Calculated properties

optB88-vdW gives L21 MnCo2Al a density of states within about 0.4 eV of the Fermi level of 0.714 states/eV per atom, a spin polarisation near the Fermi level of 69.63 % and a largest spin moment on one atom of 2.619 μB.
r2SCAN+rVV10 predicts that Al-site In (site 3 of 3) in Co5NiAl6 in P2/m, no. 10 (1 in every 18 substituted) has a density of states within about 0.4 eV of the Fermi level of 0.523 states/eV per atom.
r2SCAN meta-GGA gives Fe-site Ge in tetragonal iron hemiboride in I4/mcm, no. 140 (1 in every 16 substituted) a density of states within about 0.4 eV of the Fermi level of 0.485 states/eV per atom, a spin polarisation near the Fermi level of -44.27 %, a net spin moment of the cell of 33.06 μB and a largest spin moment on one atom of 2.539 μB.
r2SCAN+rVV10 gives Fe-site Ru in Mg2Fe3P in R-3m, no. 166 (1 in every 12 substituted) (remark: not the ground state) a density of states within about 0.4 eV of the Fermi level of 0.594 states/eV per atom, a spin polarisation near the Fermi level of -39.74 %, a net spin moment of the cell of 23.02 μB and a largest spin moment on one atom of 2.337 μB.
DFT (PBEsol) predicts that a neutral Mn vacancy defect in Mn6CN2 in P-31m, no. 162 (simulation box of 27 atoms) has a density of states within about 0.4 eV of the Fermi level of 0.895 states/eV per atom, a spin polarisation near the Fermi level of 17.32 %, a net spin moment of the cell of 28.33 μB and a largest spin moment on one atom of 1.829 μB.
DFT (PBEsol) gives Cu8Sn in I4/mmm a density of states within about 0.4 eV of the Fermi level of 0.313 states/eV per atom.
HSE06 hybrid DFT predicts that a neutral He interstitial in Ta5Pd in P4/mmm, no. 123 (simulation box of 24 atoms) has a density of states within about 0.4 eV of the Fermi level of 0.724 states/eV per atom.
DFT-LDA gives Ta substituting for Hf (site 1 of 2) in HfZrTiN3 in P-6m2 (1 in 8) a density of states within about 0.4 eV of the Fermi level of 0.305 states/eV per atom.
DFT (PBEsol) predicts that a neutral Fe-on-Nb antisite defect in FeNbF6 in Fm-3m, no. 225 (simulation box of 32 atoms) has a density of states within about 0.4 eV of the Fermi level of 0.528 states/eV per atom, a spin polarisation near the Fermi level of -95.47 %, a net spin moment of the cell of 19 μB and a largest spin moment on one atom of 3.863 μB.
HSE12s predicts that TaMoN in P4/nmm, no. 129 has a density of states within about 0.4 eV of the Fermi level of 0.227 states/eV per atom.
r2SCAN meta-GGA predicts that Y2Co5Ni5 in Pmmm, no. 47 has a density of states within about 0.4 eV of the Fermi level of 0.845 states/eV per atom, a spin polarisation near the Fermi level of -62.97 % and a largest spin moment on one atom of 1.891 μB.
DFT (PBEsol) predicts that Cu-site In in auricupride (AuCu3) (8.33% In substitution) has a density of states within about 0.4 eV of the Fermi level of 0.311 states/eV per atom.
HSE03 predicts that a neutral O vacancy defect (4-fold site) in Ca2IrO4 in Cmmm, no. 65 (simulation box of 28 atoms) has a density of states within about 0.4 eV of the Fermi level of 0.308 states/eV per atom.
r2SCAN meta-GGA gives Mg-site Li (next to 1 Cu, 9 Mg and 2 Y) in Mg11YCu in C2/m, no. 12 (2.27% Li substitution) (remark: doubtful) a density of states within about 0.4 eV of the Fermi level of 0.467 states/eV per atom.
HSE12s gives Ru-site Mo in YMnRuC2 in I-4m2, no. 119 (1 in every 5 substituted) (remark: doubtful: it relaxed to a cell whose proportions differ from the given one's by over 8%) a density of states within about 0.4 eV of the Fermi level of 0.257 states/eV per atom, a spin polarisation near the Fermi level of -6.26 %, a net spin moment of the cell of 13.75 μB and a largest spin moment on one atom of 3.520 μB.
DFT (PBEsol) gives Mg2Pt3Pd8 in P-1, no. 2 a density of states within about 0.4 eV of the Fermi level of 1.072 states/eV per atom.
DFT-LDA gives a neutral K vacancy defect (12-fold site) in K3Cu2F7 in I4/mmm, no. 139 (simulation box of 24 atoms) a density of states within about 0.4 eV of the Fermi level of 0.313 states/eV per atom, a net spin moment of the cell of 0.002 μB and a largest spin moment on one atom of 0.000 μB.
r2SCAN meta-GGA gives Mg-site Ca (11-fold site) in Mg4Ag2Cu in R-3m, no. 166 (1 in every 16 substituted) a density of states within about 0.4 eV of the Fermi level of 0.324 states/eV per atom.
r2SCAN meta-GGA predicts that a neutral Sn vacancy defect (site 2 of 2) in a sheet of NbSn3S8 (simulation box of 36 atoms) has a density of states within about 0.4 eV of the Fermi level of 0.280 states/eV per atom.
r2SCAN meta-GGA predicts that O-site Cl in Sr2TiCrO6 in Fm-3m, no. 225 (1 in every 24 substituted) has a density of states within about 0.4 eV of the Fermi level of 0.133 states/eV per atom, a spin polarisation near the Fermi level of 99.92 %, a net spin moment of the cell of 9 μB and a largest spin moment on one atom of 2.179 μB.
HISS predicts that a neutral Ga-on-Pd antisite defect in YRh2PdGa4 in R-3m, no. 166 (simulation box of 32 atoms) has a density of states within about 0.4 eV of the Fermi level of 0.333 states/eV per atom.
DFT-LDA gives NbFeB4 in P6/mmm, no. 191 a density of states within about 0.4 eV of the Fermi level of 0.393 states/eV per atom.
HSE06 hybrid DFT gives Hf6MnZn5 in Immm, no. 71 a density of states within about 0.4 eV of the Fermi level of 0.329 states/eV per atom.
r2SCAN meta-GGA predicts that MgZr3Ru4 in C2/m, no. 12 has a density of states within about 0.4 eV of the Fermi level of 0.482 states/eV per atom.